Calculated properties

LaMnRuP2 in I-4m2, tetragonal, neutral point defect V_La, supercell size: 25 atoms | TM | density of states within about 0.4 eV of the Fermi level: 0.776 states/eV per atom
HfZr2PtTe8 in P3m1 | HSE06+D3(BJ) | density of states within about 0.4 eV of the Fermi level: 0.188 states/eV per atom
Tl16AlGa in C2/m | HSE | density of states within about 0.4 eV of the Fermi level: 0.415 states/eV per atom | energy of mixing from Tl8Al and Tl8Ga in the I4/mmm structure: -0.203 meV/atom
Ca5Sb3 in P63/mcm | DFT-LDA | density of states within about 0.4 eV of the Fermi level: 0.339 states/eV per atom
Ca2GaAl in Cmcm | r²SCAN+SOC | density of states within about 0.4 eV of the Fermi level: 0.558 states/eV per atom
YZn6Ga2 in P4/mmm, tetragonal, neutral point defect V_Y, supercell size: 36 atoms | DFT-LDA (remark: doubtful) | density of states within about 0.4 eV of the Fermi level: 0.269 states/eV per atom
Mo in Im-3m | HSE | density of states within about 0.4 eV of the Fermi level: 0.460 states/eV per atom | shear modulus (Hill average): 140.2 GPa | Young's modulus (Hill average): 362.2 GPa | elastic constant C11: 537.6 GPa | elastic constant C12: 165.3 GPa | elastic constant C44: 115.8 GPa [observed: shear modulus 122 GPa (298 K), Young's modulus 331 GPa (wire filament), C11 440.8 GPa (single crystal, 298 K, adiabatic), C12 176 GPa (single crystal, 293 K, ultrasonic), C44 106.8 GPa (bcc, single crystal, 298 K, adiabatic)]
TiHfCN in P4/mmm, neutral C vacancy, 32-atom cell | r²SCAN | density of states within about 0.4 eV of the Fermi level: 0.281 states/eV per atom
TiMo3Te8 in Pmm2, orthorhombic | HISS | density of states within about 0.4 eV of the Fermi level: 0.272 states/eV per atom
Mn5NiS8 in I-4m2, Fe substituting for Mn (4-fold site), 1 in 10 | vdW-DF-cx | density of states within about 0.4 eV of the Fermi level: 0.588 states/eV per atom | spin polarisation near the Fermi level: -17.22 % | net spin moment of the cell: 12.45 μB | largest spin moment on one atom: 3.244 μB
Pd2As in Cc, monoclinic, neutral point defect Pd_As (8-fold site), supercell size: 36 atoms | GGA-PBEsol | density of states within about 0.4 eV of the Fermi level: 0.455 states/eV per atom
BaZnAl3 in I4mm, Sn substituting for Al (5-fold site), 1 in 15 | HSE | density of states within about 0.4 eV of the Fermi level: 0.263 states/eV per atom
Sc4CSb2 in I4/mmm, tetragonal | HISS | density of states within about 0.4 eV of the Fermi level: 0.636 states/eV per atom
Ti4Co7Ge6 in Im-3m, cubic, point defect Re_Ti, 1-in-8 replacement | vdW-DF3-opt2 | density of states within about 0.4 eV of the Fermi level: 0.830 states/eV per atom
Ag5Cu2 in I4/mmm, tetragonal | GGA-PBEsol | density of states within about 0.4 eV of the Fermi level: 0.277 states/eV per atom
ScPt5P in P4/mmm, tetragonal, neutral point defect Sc_Pt (11-fold site), supercell size: 28 atoms | HSE | density of states within about 0.4 eV of the Fermi level: 0.229 states/eV per atom